Simulation summary

Mo$_2$ZnMgP$_4$ [P-3m1] | LAK (remark: doubtful: it includes the strain energy of another functional's geometry) | E$_{form}$: -0.42 eV atom⁻¹
NiCaCl$_6$ [R-3] | DFT (PBEsol) | E$_{form}$: -1.10 eV atom⁻¹
TiCu$_2$MgS$_4$ [I-4] | DFT (PBEsol) | E$_{form}$: -0.91 eV atom⁻¹
Ag$_3$Cd [Pm-3m] | RPA@r²SCAN | E$_{form}$: -0.07 eV atom⁻¹